Simulation summary

TiV2 (I4/mmm) was studied in r²SCAN, where its heat of formation equals -0.02 eV atom⁻¹.

HfRu$_3$B (Pm-3m, #221) was studied in r²SCAN, where its G-modulus equals 157 GPa and its E equals 392 GPa.

ZrTa$_{63}$N$_{64}$ (Fm-3m, #225) was studied in r²SCAN, where its heat of formation equals -1.00 eV atom⁻¹.

Y$_4$ZnSi$_3$ (Pmm2, #25) was studied in r²SCAN, where its atomic volume equals 22.3 A^3/atom.